Simulation summary

B2 LuPd was studied in PBE, where its modulus of elasticity in shear equals 37.8 GPa and its tensile modulus equals 101 GPa.